At the r2SCAN+rVV10 level, GaSnBi (space group R3m) shows a volume of 26 Å³ per atom. According to linear response in r2SCAN, Ti3ZnO (space group Cmcm) has an electron-phonon coupling λ of 0.42. According to r2SCAN+U, Ca4FeO5 (space group C2/m) has a net magnetic moment of 0.0 μB per atom. At the r2SCAN meta-GGA level, Nb6AuIn (space group P4/mmm) shows a net magnetic moment of 0.0 μB per atom. According to r2SCAN meta-GGA, Ni2ScIn2SnO8 (space group C2/m) has a bulk modulus of 161 GPa. At the r2SCAN meta-GGA level, TlFeS2 (space group C2/m) shows a largest atomic moment of 3.18 μB and a magnetisation of 0.00 T. Measurements on TlFeS2 (C2/m) find an ordered moment of 1.85 μB (for Fe, moment perpendicular to chain). According to r2SCAN meta-GGA, the (111) surface of Ca2AlSbO6 (space group P21/c) (remark: may be polar) has a surface energy of 1.8 J/m². According to r2SCAN+rVV10, trifluorosulfonium tetrafluoroborate ((SF3)(BF4)) (space group I23) has a density of 1.31 g/cm³, an energy above competing phases of 33 meV/atom and a cohesive energy of 4.05 eV/atom. At the Boltzmann equation in r2SCAN+U+rVV10 level, vanadia (V2O5) (space group C2/m) (temperature: 300) shows a mean lattice thermal conductivity at 300 K by the Boltzmann equation in r2SCAN+U of 7.30 W/(m K), a lattice thermal conductivity in r2SCAN+U with dispersion forces at 300 K in the worst direction of 3.93 W/(m K), a ratio of the best direction's lattice thermal conductivity to the worst's at 300 K by the Boltzmann equation in r2SCAN+U of 2.89, a mean width of the phonons, as a share of their frequency, in r2SCAN+U with dispersion forces at 300 K of 2.5 % and a share of the lattice thermal conductivity that is tunnelling between modes at 300 K by the Boltzmann equation in r2SCAN+U of 4.20 %. Experimentally, V2O5 (Pmmn) has a thermal conductivity of 4.4 W/(m K) (298 K). At the r2SCAN meta-GGA level, La5Pb3Ge (space group P6_3/mcm) shows a density of 7.83 g/cm³, an energy above competing phases of 25 meV/atom, a cohesive energy of 4.40 eV/atom and a states at Fermi level of 0.64 per eV per atom. According to Boltzmann equation in r2SCAN, LaMg2NbN4 (space group Pnma) has a share of the lattice thermal conductivity that is tunnelling between modes at 300 K by the Boltzmann equation in r2SCAN of 5.89 %, a ratio of the best direction's lattice thermal conductivity to the worst's at 300 K by the Boltzmann equation in r2SCAN of 2.42, a lattice thermal conductivity in its worst direction at 300 K by the Boltzmann equation in r2SCAN of 2.97 W/(m K), a mean width of the phonons, as a share of their frequency, in r2SCAN at 300 K of 1.5 % and a mean lattice thermal conductivity at 300 K by the Boltzmann equation in r2SCAN of 5.19 W/(m K). According to HSE06 hybrid DFT, NaAlTe3 (space group Pnma) has a theoretical least direct gap of 1.77 eV.